Calculated properties

* B2 TiRe (111)/fcc Cu (111) junction: r²SCAN+rVV10 work of interfacial separation 3.70 J m⁻², shortest distance across the interface 2.37 Å, contact potential difference Φ(film) − Φ(substrate) -0.517 eV
* fcc Pt (100)/cubic LaSe (100) junction: r²SCAN+rVV10 work of interfacial separation 3.20 J m⁻², shortest distance across the interface 2.74 Å, contact potential difference Φ(film) − Φ(substrate) 3.61 eV